DFT results

Formula  Space group  System  Theory  Remark  Result
4H-SiC  No. 186  substitutional beryllium on the carbon site, on the quasi-cubic site of C, net spin 0 μB at charge +2 and 1 μB at charge +1, in a metastable form at charge +1  DFT (r2SCAN)  it has rearranged away from the named sites; one charge is never the lowest (negative U); such values missed their lab check  emission linewidth at 0 K for electron capture by the +2 charge state 0.36 eV; photoluminescence linewidth at 0 K for recombination of a valence-band hole with the defect in charge state +1 0.37 eV
InGaZnO4  P2/m  Sb on Ga's site, with its cations ordered, net spin 1 μB at charge +1 and 0 μB at charge 0  hybrid DFT (HSE06)  one charge is never the lowest (negative U); such values missed their lab check  photoluminescence linewidth at 0 K for recombination of a valence-band hole with the defect in charge state 0 0.47 eV
Si  -  substitutional beryllium, net spin 0 μB at charge 0 and 1 μB at charge -1  HISS  the spin is unsure; a lower electronic state was found; such values missed their lab check  emission linewidth at 0 K for electron capture by the 0 charge state 0.20 eV
beta-Si3N4  -  titanium at an interstitial site, net spin 2 μB at charge 0 and 1 μB at charge -1, in a metastable form at charge 0  HISS  one charge is never the lowest (negative U); such values missed their lab check  photoluminescence linewidth at 0 K for recombination of a valence-band hole with the defect in charge state -1 0.51 eV